* CuAl2-type Ta₂Ni, Bi-on-Ta substitution (BiTa), 1 in 16: optB88-vdW (remark: doubtful: it includes the strain energy of another functional's geometry) ΔE_sub 1.59 eV
* Co2 Ir2 Ru1, thin (0001)-oriented layer, about 10 Å thick (on the ordered crystal's own axes), with Ag for the outermost Ir: HSE06 calculated bandgap energy 0.00 eV
* Al3 Pd1 Zr2 [P6₃/mmc, No. 194]: r2SCAN near-Fermi-level density of states (DOS, window half-width ≈ 0.4 eV) 0.812 states/eV per atom
* Ge2 Mn3 Si1 Zr3 (10-10) [P-62m, No. 189], 22.7 Å film: PBEsol avg. NN distance r_NN 2.544 angstrom, geometric slab thickness excluding atomic radii 21.36 angstrom, shortest nearest-neighbor distance 2.382 angstrom
* D022 VPt₃ [I4/mmm, No. 139]: r2SCAN near-Fermi-level density of states (DOS, window half-width ≈ 0.4 eV) 0.853 states/eV per atom, near-E_F spin polarization 36.77 %, highest spin moment of any atom 1.350 Bohr magnetons; vs observed: VPt3 (phase not stated): ordered moment 1 μB (for V, 1.7 K, atomically ordered)
* Mo3 V4 (0001) [R-3m, No. 166], 12.4 Å film: LDA work function 3.62 eV
* Fe1 Mn2 (001) [C2/c, No. 15], 7.8 Å film: PBEsol surface formation energy 3.11 J m-2
* Mg4Zr8In19Pb [Cm]: optB88-vdW near-Fermi-level density of states (DOS, window half-width ≈ 0.4 eV) 0.458 states/eV per atom
* Cd4 Mg1 S2 Se3 [Cm, No. 8], P-on-S substitution (PS) (next to 4 Cd), 1 in 6: TASK calculated widest band gap in the vicinity of the Fermi level 2.279 eV, calculated energy gap between occupied and unoccupied states 0.000 eV
* N4 Nb1 Ta2 V1 [P-6m2, No. 187], Fe-on-vanadium substitution (Fe_V), 1 in 4: HSE06 (remark: doubtful: the cell isn't fully relaxed) calculated energy gap between occupied and unoccupied states 0.000 eV, net spin magnetic moment per cell 3 Bohr magnetons, highest spin moment of any atom 3.538 Bohr magnetons
* Cr2 Pd1 Te6, neutral Te vacancy (VTe) in a sheet, 36-atom cell: PBEsol (remark: doubtful: the moment doesn't fit the electron count, so bands are partly filled on this k-mesh) net spin magnetic moment per cell 19.74 Bohr magnetons, highest spin moment of any atom 2.768 Bohr magnetons
* C3 N4 Zr8 [C2/m, No. 12], neutral C vacancy (VC) (site 2 of 2), 30-atom cell: HSE06 near-Fermi-level density of states (DOS, window half-width ≈ 0.4 eV) 0.247 states/eV per atom